Compound, Case, Functional, Remark, Result
Nb in place of Li at the 180° domain wall on (11-20) in R3c LiNbO3, "the Y wall, charge +4, defect at (0.25, 0.25, 0.25) of the non-polar parent's rhombohedral cell, one defect per 82 Å² of wall", PBEsol on r2SCAN+rVV10 geometries, "not checked against measurements; a deeper place may be missing; uncorrected for its images' field, which can attract the wall", E_b to the domain wall (positive if attractive) 0.065 eV
gaseous GeHMeCl2, name: dichloro(methyl)germane, ωB97X-D3(BJ), -, distance between the central Ge atom and a coordinating H atom 1.527 Å; d(Ge–C) 1.927 Å; distance between the central Ge atom and a coordinating Cl atom 2.143 Å; C–Ge–Cl interatomic angle 109 degrees; C–Ge–H interatomic angle 117 degrees; Cl–Ge–Cl angle 107 degrees
"(Zn, Ti) co-doped layered hexagonal Al0.67Sc0.33N with 4.17% Zn and 4.17% Ti on the cation sites, layers held flat", "fully relaxed, single Al28Sc16Ti2Zn2N48 SQS", r2SCAN, not checked against measurements, a 3.446 Å; lattice constant c 4.308 Å
breakdown of CC(C)O already adsorbed on molybdenum (321) into CCO* and adsorbed C, -, rev-vdW-DF2, -, "d_TS(C–C) of the breaking bond 2.15 Å; magnitude of the imaginary vibrational wavenumber at the saddle point, slab kept rigid 232 cm⁻¹; net Bader charge of the adsorbate at the transition state -2.52 e; zero-point energy correction to the forward activation energy -0.08 eV"
splitting of chemisorbed BBB into adsorbed B2 and a boron adatom on Si-terminated CoSi2(111), -, rev-vdW-DF2, "the saddle has no imaginary mode on a rigid slab; the surface itself rearranges; a lower path, on which other bonds change too, may exist", d_TS(B–B) of the breaking bond 2.20 Å; net Bader charge of the adsorbate at the transition state -2.42 e; zero-point energy correction to the forward activation energy 0.00 eV
Al(N(CH3)2)2I(ad) → Al(N(CH3)2)2(ad) + I(ad) on Al3Ta(110) (Al-terminated), -, harmonic transition-state theory on rev-vdW-DF2, this method missed its lab check on barriers, "log10 k_f(200 °C) in s⁻¹ 8.3; log10 k_f(300 °C) in s⁻¹ 9.1; log10 k_f(400 °C) in s⁻¹ 9.7; log10 of the site-normalized backward rate constant in s⁻¹ at unit coverages, 300 °C 11.9; common logarithm of the reaction probability per molecule striking the surface from the gas at 300 °C 0.0"
single-silanol-terminated (101) surface of α-cristobalite SiO2 with a hydroxyl density of 4.9 nm⁻², "etch step (*O)GeF3 + H2O(g) → *OH + GeF3(OH)(g) (H2O breaking the last Ge-O back bond; once the site has reacted with 2 HF; Ge in place of the reacting Si atom; the site also has a dative bond to *OH), 1.63 nm² surface cell", transition-state theory on rev-vdW-DF2//r2SCAN+rVV10, r2SCAN+rVV10 missed its lab check on barriers; the products lie above the transition state, "log10 reaction rate (s⁻¹ per free site, from gas, 1 Torr, 250 °C) -0.1; log10 reaction rate (s⁻¹ per free site, from gas, 1 Torr, 600 °C) 0.5; log10 of the rate constant in s⁻¹ for reaction from the adsorbed state at 25 °C -2.0; log10 of the rate constant in s⁻¹ for reaction from the adsorbed state at 250 °C 4.5; log10 of the rate constant in s⁻¹ for reaction from the adsorbed state at 600 °C 8.0"
"HNEtMe adsorbed on Ru(0001), with a quarter layer of O in hcp hollows (2×2)", "undissociated, 0.99 molecules/nm²", rev-vdW-DF2, not checked against measurements, E_ads (negative for stable adsorption) -1.48 eV
H interstitial defect in amorphous InGaZnO4, "sample average, E_F set to the CBM, μ = ½E(H2)", HSE06 (relaxed in HSE06), a learned potential made the glass; not checked against measurements, "formation energy of the energetically most favourable site, charge +1 -1.03 eV; ΔE_f(q = -1) at the lowest-energy site, with q = -1 limited to the hydride 0.60 eV"
H/Si(110) at a coverage of one H on every top-layer Si atom, "etch step (*Si)(*SiH)2SiF + HCl(g) → (*Si)(*SiH)SiClF + *SiH2 (HCl breaking the Si-Si chain bond), 1.25 nm² surface cell", transition-state theory on rev-vdW-DF2//r2SCAN+rVV10, r2SCAN+rVV10 missed its lab check on barriers, "log10 reaction rate (s⁻¹ per free site, from gas, 1 Torr, 25 °C) -20.2; log10 reaction rate (s⁻¹ per free site, from gas, 1 Torr, 250 °C) -10.2; log10 reaction rate (s⁻¹ per free site, from gas, 1 Torr, 600 °C) -4.8; log10 of the rate constant in s⁻¹ for reaction from the adsorbed state at 25 °C -14.2; log10 of the rate constant in s⁻¹ for reaction from the adsorbed state at 250 °C -3.0"
"Zr at the Cu/TaN coincidence phase boundary, (111) plane of Cu against the N-terminated (0001) plane of WC-type TaN", "substituting for Cu 0.5 Å from the interface plane, one solute atom per 0.66 nm², matched at 4:3 surface cells, rotated by 30°, TaN strained by -0.6% and -0.6%", r2SCAN, "not checked against measurements; an idealized interface, with no sites tried inside the TaN; the two sides sheared, so it depends on the coverage", segregation energy ΔE_seg from a bulk Cu substitutional site (negative if bound) -3.09 eV
the gas-phase dissociation HfCl(NMe2)2 → HfCl(NMe2) + NMe2, -, ωB97M-V//ωB97X-D3(BJ), not checked against measurements; the spin-orbit correction may lower a closed shell slightly too much, D_0 3.79 eV